First-principles data

Crystal & Case & Functional & Remark & κ$_{ph}$ at T = 200 K [W m-1 K-1] & κ$_{ph}$ at T = 400 K [W m-1 K-1] & κ$_{ph}$ at T = 600 K [W m-1 K-1] \\
\hline
magnesia & B dopant on a Mg site ($\mathrm{B_{Mg}}$), q = -1, B relaxed off-site, no electron–phonon scattering, defect density 1e20 cm⁻³ & HSE06 (partly with r2SCAN force constants) + T-matrix and Boltzmann transport & the same calculation in r2SCAN missed its lab check on dopants that give free carriers; the defect's scattering is probably a little low & 52.5 & 29.0 & 19.8 \\